First-principles data

- monoclinic FeMo2S4 (C2/c): r2SCAN mean Fe Bader volume 10.6 Å3, mean Mo Bader volume 12.7 Å3, mean S Bader volume 19.8 Å3